{"formula": "Bi₂Se₃O₁₀", "sg": "C2/c", "case": "neutral vacancy on the oxygen sublattice (site 2 of 5), 30-atom supercell", "xc": "PBE", "average outward movement of the atoms coordinating the defect site [Å]": -0.261, "greatest distance moved by any host atom [Å]": 0.446}
{"formula": "Ga₅CoTi", "sg": "P4/mmm", "case": "neutral cobalt-on-gallium antisite (12-fold site), 28-atom supercell", "xc": "PBE", "average outward movement of the atoms coordinating the defect site [Å]": -0.072, "greatest distance moved by any host atom [Å]": 0.178}
{"formula": "alpha-GeTe", "sg": "R3m", "case": "neutral Te-on-Ge antisite, 32-atom cell", "xc": "r²SCAN", "average outward movement of the atoms coordinating the defect site [Å]": 0.130, "greatest distance moved by any host atom [Å]": 0.235}
{"formula": "ordered Ga₀.₅Al₀.₅Sb", "sg": "R3m", "case": "neutral aluminum-on-gallium antisite, 28-atom supercell", "xc": "PBE", "average outward movement of the atoms coordinating the defect site [Å]": 0.004, "greatest distance moved by any host atom [Å]": 0.004}
{"formula": "Hf₃Ge₂", "sg": "P4/mbm", "case": "neutral vacancy on the germanium sublattice, 30-atom supercell", "xc": "r²SCAN", "average outward movement of the atoms coordinating the defect site [Å]": -0.018, "greatest distance moved by any host atom [Å]": 0.070}
{"formula": "Al₂GaInN₄", "sg": "I4̄", "case": "neutral vacancy on the gallium sublattice, 40-atom supercell", "xc": "r²SCAN", "average outward movement of the atoms coordinating the defect site [Å]": 0.275, "greatest distance moved by any host atom [Å]": 0.277}
{"formula": "Ga₂In₂P₃As", "sg": "R3m", "case": "neutral arsenic-on-phosphorus antisite (next to 4 Ga), 32-atom supercell", "xc": "r²SCAN", "average outward movement of the atoms coordinating the defect site [Å]": 0.053, "greatest distance moved by any host atom [Å]": 0.058}
{"formula": "Sc₂MgS₄", "sg": "Fd3̄m", "case": "neutral vacancy on the sulfur sublattice, 28-atom supercell", "xc": "r²SCAN", "average outward movement of the atoms coordinating the defect site [Å]": -0.105, "greatest distance moved by any host atom [Å]": 0.475}
{"formula": "half-Heusler IrMnSb", "sg": "F-43m", "case": "neutral Ir-on-Mn antisite, 24-atom cell", "xc": "PBEsol", "average outward movement of the atoms coordinating the defect site [Å]": -0.029, "greatest distance moved by any host atom [Å]": 0.035}
{"formula": "Ga3AlN4", "sg": "P-43m", "case": "neutral Ga vacancy, 32-atom cell", "xc": "PBE", "average outward movement of the atoms coordinating the defect site [Å]": 0.191, "greatest distance moved by any host atom [Å]": 0.191}
{"formula": "Al₂Ga₃As₂Sb₃", "sg": "Cm", "case": "neutral vacancy on the arsenic sublattice, 30-atom supercell", "xc": "PBEsol", "average outward movement of the atoms coordinating the defect site [Å]": -0.263, "greatest distance moved by any host atom [Å]": 0.928}
{"formula": "ordered Zr₀.₂₅Ti₀.₇₅Si₂", "sg": "Amm2", "case": "neutral vacancy on the silicon sublattice (next to 6 Si, 4 Ti and 2 Zr), 36-atom supercell", "xc": "r²SCAN", "average outward movement of the atoms coordinating the defect site [Å]": -0.031, "greatest distance moved by any host atom [Å]": 0.215}